DFT results

r²SCAN gives a V_Ta⁰ center in TiTaCo2Al4 [Pmm2] (32-atom cell, from the pure elements) a formation energy of 1.38 eV.
r2SCAN+D4 gives a V_In⁰ center (site 3 of 3) in In3GaAl3P7 [Imm2] (28-atom cell, from the pure elements) a formation energy of 4.82 eV.
r²SCAN gives a neutral P vacancy in Mo4As3P [Pm] (32-atom cell, from the pure elements) a formation energy of 3.57 eV.
r2SCAN+rVV10 predicts that a C_i⁰ center in Fe4NiGa2 [R-3m] (28-atom cell, from the pure elements) (remark: doubtful: it includes the strain energy of another functional's geometry) has a formation energy of 1.66 eV.
HSE06 gives a Pt_Al⁰ center in PtAl4Si [P4/mmm] (24-atom cell, from the pure elements) (remark: doubtful: it includes the strain energy of another functional's geometry) a formation energy of -0.65 eV.
optB88-vdW gives a Mg_Ag⁰ center in BaMg6Ag2 [P4/mmm] (36-atom cell, from the pure elements) (remark: doubtful: it includes the strain energy of another functional's geometry) a formation energy of 0.59 eV.
TM predicts that a Sn_i⁰ center in BaSn2O3 [Pnna] (24-atom cell, from the pure elements) (remark: doubtful: it includes the strain energy of another functional's geometry) has a formation energy of 2.50 eV.
MACE-MPA-0 (machine-learned potential) gives a V_Hf⁰ center (site 2 of 2) in MgHf4Zr5 [P4/mmm] (40-atom cell, from the pure elements) a formation energy of 2.18 eV.
PET-OMat-S (machine-learned potential) predicts that an Au_i⁰ center in Hf4AuS8 [I-4m2] (26-atom cell, from the pure elements) has a formation energy of 1.22 eV.
MS1 gives a neutral S vacancy (site 3 of 4) in K2B2S7 [P-1] (44-atom cell, from the pure elements) (remark: doubtful: it includes the strain energy of another functional's geometry) a formation energy of 0.61 eV.
HSE06 gives a V_Sr⁰ center (10-fold site) in Sr2OTe [P4/nmm] (32-atom cell, from the pure elements) a formation energy of 5.95 eV.
PBEsol predicts that a V_Sn⁰ center (next to 4 Si) in Sn2Si9C [P3m1] (36-atom cell, from the pure elements) has a formation energy of 0.93 eV.